Simulation summary

[HSEsol] NaAgGa₂Te₄ (I4̄), -2.25% biaxial strain in the (001) plane: lowest optical phonon at the zone centre (negative if imaginary) = 24.83 cm⁻¹
[GGA-PBEsol] MgAl₂GeN₄ (I4̄): static dielectric constant = 8.8
[sX-LDA] Ba2SrCaS4 (P2/m) (remark: doubtful): electron effective mass = 0.42 m_e
[HSE06] YPt₃P (P4mm), -3% biaxial strain in the (001) plane, other dimensions held (remark: without LO-TO splitting): highest zone-center phonon = 493 cm-1
[r²SCAN] La₂InAl (P4/mmm): formation energy = -0.51 eV/atom
[HSE06] In₂Al₄AsP₃Sb₂ (C2): formation energy = -0.42 eV/atom
[vdW-DF3-opt1] ZrTe₂ (zirconium(IV) telluride) (R3̄m): density of states within about 0.2 eV of the Fermi level = 0.316 states/eV per atom, mean Fermi velocity = 5.019 10⁵ m/s
[HSE06] Ga₂BNSb₂ (Imm2): theoretical band gap = 0.00 eV